compound & functional & remark & result \\
\hline
film of Cu₃Al(100) on rhombohedral BaTiO₃(112̄0) & r²SCAN+rVV10 & this method failed a lab check: work of separation & separation work 1.02 J m⁻² \\
Pm-3m YPt3(110) on Pmn21 Ag3PS4(100) & r²SCAN+rVV10 & this method failed a lab check: work of separation & separation work 2.10 J m⁻² \\
film of LaSF(001) on SnTe(100) & r²SCAN+rVV10 & - & separation work 0.366 J m⁻²; minimum interfacial distance 3.02 Å; interface dipole (ID) 0.307 eV \\
R-3m B(11-20) on F-43m ZnSe(110) & r²SCAN+rVV10 & - & separation work 1.27 J m⁻²; minimum interfacial distance 1.97 Å; interface dipole (ID) -1.04 eV \\
film of CoAl(111) on hexagonal CdS(101̄0), coincidence cell 2 & r²SCAN+rVV10 & this method failed a lab check: work of separation & separation work 2.19 J m⁻² \\
film of Ta₂GaC(0001) on WC(101̄1) & r²SCAN+rVV10 & - & separation work 5.65 J m⁻²; minimum interfacial distance 2.34 Å; contact potential V_c 0.858 eV \\
film of NbFeSb(110) on CuGaS₂(110) & r²SCAN+rVV10 & - & separation work 1.84 J m⁻²; minimum interfacial distance 2.33 Å; interface dipole (ID) -1.10 eV \\
film of Zr(0001) on Lu₂Si₂O₇(110) & r²SCAN+rVV10 & this method failed a lab check: work of separation & separation work 1.64 J m⁻² \\
film of YSi(010) on CaAgAs(101̄0) & r²SCAN+rVV10 & this method failed a lab check: work of separation & separation work 1.83 J m⁻² \\
Pnnm RuP2(001) on Cmcm Ta3N5(001), fit 2 & r²SCAN+rVV10 & - & separation work 2.26 J m⁻²; minimum interfacial distance 1.74 Å; interface dipole (ID) 1.57 eV \\
Fm-3m Au(100) on Fm-3m CaTe(100), fit 2 & r²SCAN+rVV10 & this method failed a lab check: work of separation & separation work 1.05 J m⁻² \\
Fd-3m Y2Ti2O7(110) on Cc Cu2SiS3(010) & r²SCAN+rVV10 & - & separation work 0.990 J m⁻²; minimum interfacial distance 1.62 Å; interface dipole (ID) -1.80 eV \\
I4/mmm In(101) on Fddd TiGe2(010) & r²SCAN+rVV10 & - & separation work 1.42 J m⁻²; minimum interfacial distance 2.74 Å; contact potential V_c -0.672 eV \\
film of RuSb₂(010) on MgNb₂O₆(100) & r²SCAN+rVV10 & - & separation work 0.552 J m⁻²; minimum interfacial distance 2.40 Å; interface dipole (ID) 1.45 eV \\
P-4m2 InGaP2(100) [zincblende (110)] on Fm-3m Na2Se(111), fit 2 & r²SCAN+rVV10 & - & separation work 0.417 J m⁻²; minimum interfacial distance 2.68 Å; interface dipole (ID) 1.89 eV \\
film of tetragonal MoO₂(100) on RuB₂(001) & r²SCAN+rVV10 & - & separation work 1.61 J m⁻²; minimum interfacial distance 2.06 Å; contact potential V_c 2.68 eV \\
P63/mmc Nb2GaC(0001) on R-3c Al2O3(0001) & r²SCAN+rVV10 & this method failed a lab check: work of separation & separation work 1.61 J m⁻² \\
film of CaHI(001) on PbSe(100) & r²SCAN+rVV10 & - & separation work 0.260 J m⁻²; minimum interfacial distance 3.68 Å; interface dipole (ID) -0.0354 eV \\
film of Cd(0001) on RbLaSe₂(101̄4), coincidence cell 2 & r²SCAN+rVV10 & this method failed a lab check: work of separation & separation work 0.526 J m⁻² \\
Fm-3m RbCl(100) on P-3m1 ZrS2(0001) & r²SCAN+rVV10 & - & separation work 0.228 J m⁻²; minimum interfacial distance 3.53 Å; interface dipole (ID) -0.176 eV \\
P63mc CdBr2(0001) [4H polytype] on R-3m CuInO2(01-12) & r²SCAN+rVV10 & - & separation work 0.344 J m⁻²; minimum interfacial distance 3.10 Å; interface dipole (ID) -0.432 eV \\
film of Zr₃O(0001) on Bi₂Te₂S(0001) & r²SCAN+rVV10 & this method failed a lab check: work of separation & separation work 2.08 J m⁻² \\
film of Na₂PtO₂(011) on Dy₂O₂Te(101) & r²SCAN+rVV10 & - & separation work 1.11 J m⁻²; minimum interfacial distance 2.16 Å; interface dipole (ID) -1.00 eV \\
Zr(0001) bonded to anti-rutile-structured Ti₂N(101) & r²SCAN+rVV10 & - & ideal work of separation (W_sep) 3.86 J m⁻²; effective work of adhesion min(W_sep, 2γ_metal) 3.86 J m⁻²; wetting angle θ 11.6 deg; interfacial separation 1.67 Å \\